crystal & system & method & remark & transition level above valence band of monolayer MoS2 (+2/0) [eV] \\
\hline
O vacancy near the interface of amorphous SiO2 on single-layer MoS2 & 2-coordinated site (all Si) in amorphous SiO2, 6.5 Å away from interface 2 & TASK & one site in one model; one charge is only metastable; includes a wider rearrangement of the stack; the same calculation in HSE06 missed its lab check & -0.90 \\